DFT results

C<sub>5</sub>Si<sub>7</sub> (Cm, No. 8) by RPBE -> average DOS within approximately ±0.4 eV of the Fermi level 0.096 states/eV per atom
alpha-Ta5Si3 (I4/mcm), +1% biaxial strain in the (001) plane by DFT-PBE -> average DOS within approximately ±0.4 eV of the Fermi level 0.357 states/eV per atom
Ni4Cu3In7 (P3m1), at 20 GPa by DFT-PBE (remark: doubtful) -> average DOS within approximately ±0.4 eV of the Fermi level 0.711 states/eV per atom
TaMo3S8 (Imm2), +4.5% biaxial strain in the (010) plane by r2SCAN+D3(BJ) -> average DOS within approximately ±0.4 eV of the Fermi level 0.240 states/eV per atom, strain energy E<sub>s</sub> 58.88 meV/atom, mean biaxial stress (tension positive) 10.93 GPa
TaSi<sub>2</sub>C<sub>3</sub> (P3m1, No. 156), -2.4% (0001) biaxial strain, out-of-plane dimension fixed by rSCAN -> average DOS within approximately ±0.4 eV of the Fermi level 0.198 states/eV per atom
Ru<sub>2</sub>NiAl<sub>3</sub> (Pmmm, No. 47), +0.75% uniaxial deformation along [100] by DFT (LDA) -> average DOS within approximately ±0.4 eV of the Fermi level 0.371 states/eV per atom
CdHgNi<sub>4</sub>O<sub>8</sub> (I-4m2, No. 119) by DFT-PBE -> average DOS within approximately ±0.4 eV of the Fermi level 0.484 states/eV per atom, spin polarization near E<sub>F</sub> 69.67 %, maximum site-projected spin moment 0.739 μB
Hf<sub>3</sub>Zr<sub>2</sub>S<sub>5</sub>Te<sub>5</sub> (P3m1, No. 156) by DFT-r2SCAN (remark: doubtful) -> average DOS within approximately ±0.4 eV of the Fermi level 0.167 states/eV per atom